| crystal | symmetry | method | density of states within about 0.2 eV of the Fermi level [states/eV per atom] | mean Fermi velocity [10⁵ m/s] |
|---|---|---|---|---|
| NbCu3 | Fm-3m | DFT (PBEsol) | 0.370 | 4.076 |